First-principles data

An O atom (bonded to 3 In and 1 Ga; 2.74 Å from the defect) at an O vacancy (charge 0; the missing O was bonded to 2 In, 1 Ga and 1 Zn; nearest metals Zn at 1.5 Å, Ga at 1.6 Å, In at 2.3 Å, In at 2.6 Å and Zn at 3.8 Å) in a-InGaZnO$_4$ at a low density of 5.53 g/cm³ was studied in r2SCAN meta-GGA (remark: not checked against measurements; a learned potential made the glass; with the core hole its sign may differ), where its initial-state O 1s binding-energy shift (relative to its element's mean in the defect-free film) equals 0.14 eV and its initial-state O 1s binding-energy shift (relative to the same atom without the defect) equals 0.20 eV.